Calculated properties

Within ωB97M-V//r2SCAN+rVV10, the reaction O-H* + ZrCp(NMe2)3 → O-Zr(NMe2)3* + CpH (ZrCp(NMe2)3 = (cyclopentadienyl)tris(dimethylamido)zirconium) on amorphous SiO2 with 4.1 OH per 100 Å² of surface (1.45 nm² cell) (remark: r2SCAN+rVV10 missed its lab check on barriers; a lower path may exist; one patch of a glass that a learned potential made; the saddle may be that of another motion; the slab has a lower form) is found to have an activation barrier relative to the adsorbed state of 1.18 eV and an ETS relative to the separated reactants of -0.13 eV.
Within HSE06-D3(BJ)//r2SCAN+rVV10, the reaction MoO2Br2 → MoOBr2(H)* + O* (in which its Mo-O bond parts, with what it took from the surface in brackets) on H-terminated Si(100)-(2×1), one H per surface dimer atom (1.18 nm² cell) (remark: r2SCAN+rVV10 missed its lab check on barriers) is found to have an activation barrier relative to the adsorbed state of 0.95 eV, an ETS relative to the separated reactants of 0.24 eV and a maximum activation energy from any minimum along the reaction path of 0.83 eV.